Computed values

r2SCAN+D3(BJ) run on RuIn2 (P4/mmm) finished: electronic DOS in a window of about ±0.4 eV centered on the Fermi energy = 0.437 states/eV per atom
r2SCAN meta-GGA run on RbScTl2Cl6 (R3), Co substituting for Tl (site 1 of 2), 1 in 6 finished: average distance from the impurity site to the 6 nearest atoms = 3.029 Å, lattice volume change on a per-atom basis = -4.758 %
DFT (PBEsol) run on RbHI2 (I4/mcm) finished: Debye temperature (elastic) = 115.3 K
r2SCAN meta-GGA run on Nb5Mo4Cu (P4/mmm), (101) face, 9.4 Å thick layer finished: electronic DOS in a window of about ±0.2 eV centered on the Fermi energy = 0.933 states/eV per atom
HISS run on ordered Cd0.2Hg0.4Zn0.4Se (Imm2), (100) face, 8.3 Å thick layer finished: valence band maximum below the vacuum level = 6.18 eV
r2SCAN meta-GGA run on AgInSe2 (R3m), (11-20) surface, 6.5 Å film finished: electron affinity (EA) = 4.58 eV
DFT (PBEsol) run on IrFe3Ru5 (Imm2) finished: crystal density = 12.65 g/cm3, mean NN distance = 2.590 Å, unit-cell parameter a = 3.655 Å, unit cell dimension b = 7.926 Å, c lattice constant = 7.838 Å, average nearest-neighbor distance around Ru (CN = 12) = 2.613 Å
rVV10 run on BiSBr (P2_1/m), 2D form, 3-layer stack finished: electron affinity (EA) = 5.25 eV
DFT (PBEsol) run on Hg2GeTe4 (C2) finished: unit-cell parameter a = 8.608 Å, unit cell dimension b = 11.98 Å, c lattice constant = 6.083 Å, crystal density = 7.358 g/cm3, mean NN distance = 2.678 Å, average nearest-neighbor distance around Hg (CN = 4) = 2.835 Å
HSE06+D3 run on ordered In0.25Ga0.75Se (Cm) finished: average volume per atom = 26.3 Å³ per atom
GAM run on Cu5Zn2Al, (100) film, about 7 Å thick ({110} on the underlying tetragonal axes), with Ga for the outermost Al finished: calculated Eg = 0.00 eV
HSE06 hybrid DFT run on LaIrGe (P6_3/mmc), (11-20) face, 6.4 Å thick layer (remark: doubtful: it includes the strain energy of another functional's geometry) finished: specific surface energy = 1.39 J/m^2
SG4 run on ordered CrW0.5Mo0.5C2 (Pmm2), point defect V_{Cr}^{0} (site 1 of 2), cell size N_atoms = 32 finished: electronic DOS in a window of about ±0.4 eV centered on the Fermi energy = 0.371 states/eV per atom
DFT (PBEsol) run on CuAg3Hg2Sn2Te8 (C2) finished: average volume per atom = 31.9 Å³ per atom
DD-PBE0 run on Cu2HgSiS4 (Pmn21) finished: calculated widest band gap in the vicinity of the Fermi level = 1.369 eV, calculated energy of the lowest unoccupied state relative to the highest occupied state = 1.369 eV
rev-vdW-DF2 run on KLi2AcBi2 (P-3m1), point defect Pd_{Li}, 1/8 substitution finished: calculated widest band gap in the vicinity of the Fermi level = 0.299 eV, calculated energy of the lowest unoccupied state relative to the highest occupied state = 0.000 eV
r2SCAN+D3(BJ)-ATM run on Pt2Cu (P3m1), Ag substituting for Pt (site 1 of 4), 1 in 24 finished: energy of substitution = 0.49 eV
r2SCAN meta-GGA run on InGaAl4As6 (P3m1) finished: unit-cell parameter a = 4.051 Å, c lattice constant = 20.05 Å
HISS run on Ni7Ge2Si (I4/mmm), (100) face, 5.4 Å thick layer finished: work function = 4.64 eV
r2SCAN meta-GGA run on Ca3Zn8In3 (C2/m), point defect Si_{In} (8-fold site), 1/6 substitution finished: electronic DOS in a window of about ±0.4 eV centered on the Fermi energy = 0.356 states/eV per atom
HISS run on HfPt3Se8, point defect Fe_{Pt} (site 2 of 2) in a sheet, 1/9 substitution (remark: doubtful: this k-mesh is coarse for a metal) finished: work function = 6.07 eV
RS-DDH run on CuGaSiO4 (I212121), neutral Cu vacancy, 28-atom cell finished: calculated widest band gap in the vicinity of the Fermi level = 1.864 eV, calculated energy of the lowest unoccupied state relative to the highest occupied state = 0.000 eV, total magnetic moment per cell = 1 μ_B, largest atomic spin magnetic moment = 0.504 μ_B
HSE06 hybrid DFT run on CuPtBiS3 (P212121), Se substituting for S (next to 1 Cu and 2 Pt), 1 in 24 (remark: doubtful: the cell isn't fully relaxed) finished: calculated widest band gap in the vicinity of the Fermi level = 1.431 eV, calculated energy of the lowest unoccupied state relative to the highest occupied state = 1.431 eV
HISS run on MgZn3Se3Te (P3m1) finished: effective mass of electrons = 0.16 m₀